Computed values

* MgPtO3 (R3c, no. 161), electron carriers: r2SCAN+SOC (remark: The undoped crystal's own electrons and holes change the coefficient by 10 μV/K or more up to 10¹⁸ per cm³ at 900 K, and the second set's often at heavier doping and lower temperature too. Those values hang on the gap, and on giving electrons and holes the same relaxation time. r2SCAN usually makes a gap too narrow. HSE06 gives these bands a gap of 2.71 eV) Seebeck coefficient at 600 K (doping 1e+18 per cm³) -796 μV/K, Seebeck coefficient at 600 K (doping 1e+19 per cm³) -598 μV/K, Seebeck coefficient at 600 K (doping 1e+20 per cm³) -400 μV/K, Seebeck coefficient at 600 K (doping 1e+21 per cm³) -206 μV/K
* K2PdBr4 (dipotassium tetrabromopalladate) (P4/mmm, no. 123), electron carriers: r2SCAN+SOC Seebeck coefficient at 600 K (doping 1e+18 per cm³) -619 μV/K, Seebeck coefficient at 600 K (doping 1e+19 per cm³) -422 μV/K, Seebeck coefficient at 600 K (doping 1e+20 per cm³) -231 μV/K, Seebeck coefficient at 600 K (doping 1e+21 per cm³) -73 μV/K
* K2LiAlH6 (R-3m, no. 166), holes: HSE06+SOC Seebeck coefficient at 600 K (doping 1e+18 per cm³) 662 μV/K, Seebeck coefficient at 600 K (doping 1e+19 per cm³) 464 μV/K, Seebeck coefficient at 600 K (doping 1e+20 per cm³) 270 μV/K, Seebeck coefficient at 600 K (doping 1e+21 per cm³) 108 μV/K
* orthorhombic bismuth triselenide (Pnma, no. 62), holes: r2SCAN+SOC (remark: The undoped crystal's own electrons and holes change the coefficient by 10 μV/K or more up to 10¹⁸ per cm³ at 600 K and up to 10¹⁹ at 900 K, and the second set's often at heavier doping and lower temperature too. Those values, of which some even have their sign reversed, hang on the gap, and on giving electrons and holes the same relaxation time. r2SCAN usually makes a gap too narrow. HSE06 gives these bands a gap of 0.99 eV) Seebeck coefficient at 600 K (doping 1e+18 per cm³) 658 μV/K, Seebeck coefficient at 600 K (doping 1e+19 per cm³) 485 μV/K, Seebeck coefficient at 600 K (doping 1e+20 per cm³) 290 μV/K, Seebeck coefficient at 600 K (doping 1e+21 per cm³) 117 μV/K